Calculated properties

| Compound | System | Method | Remark | Result |
|---|---|---|---|---|
| non-crystalline HfO2 with 6.7 surface OH groups per square nanometer | reaction O-H* + HfCp(NMe2)3 → O-Hf(C5H5)(NMe2)2* + HNMe2 (HfCp(NMe2)3 = (cyclopentadienyl)tris(dimethylamido)hafnium) at a full inhibitor layer of acetic acid (bound by AcOH + OH* → C2H3O2* + H2O; 6.7 per nm²), less one molecule per cell,, surface cell area 1.19 nm², p = 10 Pa | transition-state theory on HSE06-D3(BJ)//r2SCAN+rVV10 | not checked against measurements; a surface atom is drawn up, over an unknown barrier; from a constrained structure, not a true saddle; one patch of a glass that a learned potential made; the inhibitors move aside, over an unknown barrier; the top may be a constrained point on the way into the layer; with estimated vibrations | Arrhenius activation energy referenced to the adsorbed state at 250 °C 2.14 eV; decadic logarithm of the rate coefficient in s⁻¹ for reaction out of the adsorbed state at 250 °C -12.5; log10 of the reactive uptake coefficient at 250 °C -24.8 |
| Ru(0001) (clean surface) | reaction [C4H9S]* + TaCl5 → Cl* + [C4H9S]TaCl4 at a full inhibitor layer of butanethiol (bound by BuSH → C4H9S* + ½ H2; 5.7 per nm²), surface cell area 1.57 nm², p = 10 Pa | transition-state theory on r2SCAN+rVV10 | not checked against measurements; from a constrained structure, not a true saddle; the top may be a constrained point on the way into the layer; with estimated vibrations | Arrhenius activation energy referenced to the adsorbed state at 400 °C 2.10 eV; log10 of the frequency factor for reaction of the adsorbed molecule in s⁻¹ at 400 °C 11.9; decadic logarithm of the rate coefficient in s⁻¹ for reaction out of the adsorbed state at 400 °C -3.8; log10 of the reactive uptake coefficient at 400 °C -16.6 |
| Cu(111) (clean surface) | Si(NCO)4 adsorbed on a full inhibitor layer of butanethiol (bound by BuSH → C4H9S* + ½ H2; 6.1 per nm²), less one molecule per cell,, surface cell area 1.48 nm², p = 10 Pa | transition-state theory on r2SCAN+rVV10 | not checked against measurements; with estimated vibrations | base-10 logarithm of the equilibrium fractional coverage of the intact adsorbate at 250 °C, without reactions -7.4 |
| amorphous Si3N4, surface groups: 4.3 NH2/nm² + 4.3 NH/nm² | tetrakis(dimethylamido)hafnium adsorbed on a full inhibitor layer of benzoic acid (bound by PhCOOH + NH2* → C7H5O2* + NH3; 4.3 per nm²), slab cell with a surface area of 1.16 nm² | transition-state theory on HSE06-D3(BJ)//r2SCAN+rVV10 | not checked against measurements; one patch of a glass that a learned potential made; the slab has a lower form; with estimated vibrations | Arrhenius desorption activation energy of the intact molecule at 250 °C 0.68 eV; log10 of the molecular desorption rate constant in s⁻¹ at 150 °C 10.9; log10 of the molecular desorption rate constant in s⁻¹ at 250 °C 12.5 |
| TiN (100), bare | reaction Mn(iPr-amd)2 → Mn(iPr-amd)* + iPr-amd* (Mn(iPr-amd)2 = bis(N,N'-diisopropylacetamidinato)manganese) at a full inhibitor layer of aniline (bound by aniline → C6H6N* + ½ H2; 4.5 per nm²), surface cell area 1.78 nm², p = 10 Pa | transition-state theory on optB88-vdW//r2SCAN+rVV10 | not checked against measurements; a structure isn't fully relaxed; a surface atom is drawn up, over an unknown barrier; from a constrained structure, not a true saddle; the final products' energy is unknown; with estimated vibrations | log₁₀ of the net reaction rate per surface site (s⁻¹) at 150 °C, side reactions ignored -82.4; log₁₀ of the net reaction rate per surface site (s⁻¹) at 250 °C, side reactions ignored -67.6; log₁₀ of the net reaction rate per surface site (s⁻¹) at 350 °C, side reactions ignored -57.5 |
| bare W(110) | reaction [C6H5N]H* + Hf(NMe2)4 → [C6H5N]Hf(NMe2)3* + HNMe2 (Hf(NMe2)4 = tetrakis(dimethylamido)hafnium) at a full inhibitor layer of aniline (bound by aniline → C6H6N* + ½ H2; 2.7 per nm²), 1.48 nm² cell | r2SCAN+rVV10 | - | d_short(H-N) of the reacting pairs at the TS 1.25 Å; longer of the two reacting H-N distances at the TS 1.40 Å; d_short(Hf-N) of the reacting pairs at the TS 2.35 Å; longer of the two reacting Hf-N distances at the TS 2.36 Å |
| methylated a-SiO2 representing SiOCH, with surface densities of 2.8 nm⁻² for Si-CH3 and 1.4 nm⁻² for OH | reaction O-H* + AlHMe2 → O-AlHMe* + CH4 (AlHMe2 = hydridodimethylaluminium) at a full inhibitor layer of (dimethylamino)trimethylsilane (bound by SiMe3(NMe2) + H* → SiC3H9* + C2H7N; 0.7 per nm²), surface cell area 1.45 nm², p = 10 Pa | transition-state theory on rev-vdW-DF2//r2SCAN+rVV10 | not checked against measurements; one patch of a glass that a learned potential made; the slab may have a lower form; with estimated vibrations | log₁₀ of the net reaction rate per surface site (s⁻¹) at 150 °C, side reactions ignored -9.5; log₁₀ of the net reaction rate per surface site (s⁻¹) at 250 °C, side reactions ignored -8.0; log₁₀ of the net reaction rate per surface site (s⁻¹) at 350 °C, side reactions ignored -6.9 |
| hydroxylated m-ZrO2(-111) surface (4.5 bridging OH/nm²) | reaction Ru(acac)2(CO)2 → RuC12H14O6* (in which its C bonds to the surface's O; Ru(acac)2(CO)2 = bis(acetylacetonato)dicarbonylruthenium), slab cell with a surface area of 1.33 nm² | r2SCAN+rVV10 | - | newly formed C-O bond length in the product 1.38 Å |
| Pt(111) (clean surface) | reaction Ru(acac)2(CO)2 → Ru(acac)2(CO)* + CO* (Ru(acac)2(CO)2 = bis(acetylacetonato)dicarbonylruthenium), slab cell with a surface area of 1.67 nm² | r2SCAN+rVV10 | - | transition-state Bader charge of the reacting Ru atom 1.27 e; transition-state Bader charge of the reacting C atom 1.05 e |
| unpassivated (010)-oriented NiSi (Pnma axes, with b the smallest lattice constant) | reaction C5H14NSi* → CH2* + C4H12NSi* at a full inhibitor layer of (dimethylamino)trimethylsilane (bound by SiMe3(NMe2) → SiC5H14N* + ½ H2; 0.9 per nm²), slab cell with a surface area of 1.13 nm² | r2SCAN+rVV10 | this method missed its lab check on layers' densities and losses; the slab has a lower form | activation barrier 2.07 eV |
| amorphous MoO3 with 4.1 OH per nm² (a model of molybdenum's native oxide) | reaction [C5H5N]* + Ru(tmm)(CO)3 → [C5H5N]Ru(tmm)(CO)2* + CO (Ru(tmm)(CO)3 = tricarbonyl(trimethylenemethane)ruthenium) at a full inhibitor layer of pyridine (bound by pyridine → C5H4N* + H*; 2.0 per nm²), 1.46 nm² cell, gas at 10 Pa | transition-state theory on optB88-vdW//r2SCAN+rVV10 | not checked against measurements; a structure isn't fully relaxed; from a constrained structure, not a true saddle; one patch of a glass that a learned potential made; with estimated vibrations | decadic logarithm of the rate coefficient in s⁻¹ for reaction out of the adsorbed state at 250 °C -8.9 |
| disordered RuO2 layer on Ru(0001), with 3.8 OH per nm² (a model of ruthenium's native oxide) | reaction Ru(tmm)(CO)3 → Ru(tmm)(CO)2* + CO (Ru(tmm)(CO)3 = tricarbonyl(trimethylenemethane)ruthenium) at a full inhibitor layer of butylphosphonic acid (bound by BuPO3H2 + OH* → PC4H10O3* + H2O; 3.8 per nm²), less one molecule per cell,, 1.57 nm² cell, gas at 10 Pa | transition-state theory on r2SCAN+rVV10 | not checked against measurements; from a constrained structure, not a true saddle; one patch of a glass that a learned potential made; the reference layer relaxed to a lower form; with estimated vibrations | log10 of the frequency factor for reaction of the adsorbed molecule in s⁻¹ at 250 °C 12.8; decadic logarithm of the rate coefficient in s⁻¹ for reaction out of the adsorbed state at 250 °C -21.0 |